{"formula": "Mg7Si4O14(OH)2", "sg": "#5", "xc": "revPBE+D3", "remark": "in the model cell's axes, which needn't be the real crystal's", "single-crystal elastic constant C11 [GPa]": 253, "single-crystal elastic constant C12 [GPa]": 64.9, "single-crystal elastic constant C13 [GPa]": 86.6, "single-crystal elastic constant C33 [GPa]": 274, "single-crystal elastic constant C44 [GPa]": 88.6, "single-crystal elastic constant C66 [GPa]": 81.8}
{"formula": "W5B21", "sg": "#176", "xc": "HSE06", "remark": "perhaps far from converged in the k-mesh; in the model cell's axes, which needn't be the real crystal's", "single-crystal elastic constant C11 [GPa]": 662, "single-crystal elastic constant C12 [GPa]": 111, "single-crystal elastic constant C13 [GPa]": 151, "single-crystal elastic constant C33 [GPa]": 581, "single-crystal elastic constant C44 [GPa]": 282, "single-crystal elastic constant C66 [GPa]": 276}
{"formula": "MgFe2O4", "sg": "Imma", "xc": "LDA", "remark": "in the model cell's axes, which needn't be the real crystal's", "single-crystal elastic constant C11 [GPa]": 240, "single-crystal elastic constant C12 [GPa]": 115, "single-crystal elastic constant C13 [GPa]": 117, "single-crystal elastic constant C33 [GPa]": 272, "single-crystal elastic constant C44 [GPa]": 91.4, "single-crystal elastic constant C66 [GPa]": 51.2}